{"formula": "intermetallic Pt5In", "sg": "Cmmm, no. 65", "xc": "r2SCAN+D3(BJ)+SOC", "remark": "doubtful: it includes the strain energy of another functional's geometry", "formation enthalpy [eV per atom]": -0.26}
{"formula": "lutetium yttrium oxide LuYO4", "sg": "Cm, no. 8", "xc": "r2SCAN meta-GGA", "formation enthalpy [eV per atom]": -3.22}
{"formula": "ruthenium copper oxide Ru4Cu3O12", "sg": "Im-3, no. 204", "xc": "r2SCAN+rVV10", "formation enthalpy [eV per atom]": -1.03}
{"formula": "K4Hf3TiS8", "sg": "R-3m", "xc": "r2SCAN meta-GGA", "formation enthalpy [eV per atom]": -1.68}
{"formula": "titanium selenide TiSe2", "sg": "P63/mmc, no. 194", "xc": "HSE06+D3(BJ)", "remark": "doubtful: it includes the strain energy of another functional's geometry", "formation enthalpy [eV per atom]": -1.21}
{"formula": "intermetallic YPd2Sn", "sg": "P63/mmc, no. 194", "xc": "r2SCAN meta-GGA", "formation enthalpy [eV per atom]": -0.93}
{"formula": "S3Sb2Si2Te3", "sg": "P1, no. 1", "xc": "SevenNet-l3i5+D3(BJ) (machine-learned potential)", "formation enthalpy [eV per atom]": -0.29}
{"formula": "Ta6FeAlGa", "sg": "P-6", "xc": "LAK", "remark": "doubtful: it includes the strain energy of another functional's geometry", "formation enthalpy [eV per atom]": -0.12}
{"formula": "Ti4MoBi", "sg": "C2/m", "xc": "DFT-LDA", "remark": "doubtful: it includes the strain energy of another functional's geometry", "formation enthalpy [eV per atom]": -0.13}
{"formula": "Li4SrAs2", "sg": "R-3m", "xc": "SCAN", "remark": "doubtful: it includes the strain energy of another functional's geometry", "formation enthalpy [eV per atom]": -0.98}
{"formula": "intermetallic MnFe6Ga", "sg": "P-6m2, no. 187", "xc": "HSE06 hybrid DFT", "remark": "doubtful", "formation enthalpy [eV per atom]": 0.03}
{"formula": "Fr4Na3LiTe4", "sg": "I-42m", "xc": "r2SCAN meta-GGA", "formation enthalpy [eV per atom]": -1.20}
{"formula": "ordered PbS0.6Se0.4", "sg": "C2/m, no. 12", "xc": "HSE06 hybrid DFT", "formation enthalpy [eV per atom]": -0.58}
{"formula": "titanium indium oxide Ti3InO", "sg": "Cmcm, no. 63", "xc": "SevenNet-0 (machine-learned potential)", "formation enthalpy [eV per atom]": -1.15}
{"formula": "hafnium tantalum tungsten carbide HfTa3WC5", "sg": "I4mm, no. 107", "xc": "r2SCAN+SOC", "remark": "doubtful: it includes the strain energy of another functional's geometry", "formation enthalpy [eV per atom]": -0.61}
{"formula": "HfZr4Ag", "sg": "P4/mmm", "xc": "GGA-PBEsol", "formation enthalpy [eV per atom]": -0.04}
{"formula": "SrCaNi4F12", "sg": "C2/m", "xc": "r2SCAN meta-GGA", "formation enthalpy [eV per atom]": -2.91}
{"formula": "intermetallic CaPtAl", "sg": "P-62m, no. 189", "xc": "GGA-PBEsol", "formation enthalpy [eV per atom]": -0.89}
{"formula": "PdCu3", "sg": "P63/mmc", "xc": "r2SCAN+D3(BJ)", "formation enthalpy [eV per atom]": -0.09}
{"formula": "titanium ruthenium silicide TiRu5Si4", "sg": "P4/mmm, no. 123", "xc": "SOGGA", "remark": "doubtful: it includes the strain energy of another functional's geometry", "formation enthalpy [eV per atom]": -0.80}
{"formula": "La3Co2Ga3", "sg": "C2/m", "xc": "MACE-MPA-0 (machine-learned potential)", "formation enthalpy [eV per atom]": -0.51}
{"formula": "SnSeO5", "sg": "C2/c", "xc": "GGA-PBEsol", "formation enthalpy [eV per atom]": -1.03}
{"formula": "Mo3S4Se6W2", "sg": "Cm, no. 8", "xc": "vdW-DF2", "remark": "doubtful: it includes the strain energy of another functional's geometry", "formation enthalpy [eV per atom]": -0.58}
{"formula": "niobium fluoride NbF4", "sg": "I4/mmm, no. 139", "case": "sheet, 1 layer", "xc": "rVV10", "formation enthalpy [eV per atom]": -2.97}
{"formula": "matlockite-type BiClO", "case": "sheet, 1 layer", "xc": "r2SCAN+D3(BJ)", "formation enthalpy [eV per atom]": -1.42}
{"formula": "PoSn", "sg": "F-43m, no. 216", "xc": "HSE06 hybrid DFT", "remark": "doubtful: it includes the strain energy of another functional's geometry", "formation enthalpy [eV per atom]": 0.10}
{"formula": "tin lead cadmium telluride Sn2PbCdTe4", "sg": "Cmmm, no. 65", "xc": "GGA-PBEsol", "formation enthalpy [eV per atom]": -0.29}
{"formula": "intermetallic Mg6PtAg2", "sg": "P-3m1, no. 164", "xc": "r2SCAN+SOC", "remark": "doubtful: it includes the strain energy of another functional's geometry", "formation enthalpy [eV per atom]": -0.29}
{"formula": "Ba8Ca", "sg": "I4/mmm", "xc": "PET-MAD-S 1.6 (machine-learned potential)", "formation enthalpy [eV per atom]": 0.03}
{"formula": "intermetallic W5Mo", "sg": "P4/mmm, no. 123", "xc": "MACE-MPA-0 (machine-learned potential)", "formation enthalpy [eV per atom]": 0.00}
{"formula": "Nb2W3Si3C8", "sg": "P3m1", "xc": "r2SCAN meta-GGA", "formation enthalpy [eV per atom]": 0.20}
{"formula": "intermetallic VGa4", "sg": "Im-3m, no. 229", "xc": "BEEF-vdW", "remark": "doubtful: it includes the strain energy of another functional's geometry", "formation enthalpy [eV per atom]": -0.07}